NbCsTe₂ [P6₃/mmc] was studied in r²SCAN+rVV10, where its magnetic moment equals 0.00 μ_B/atom.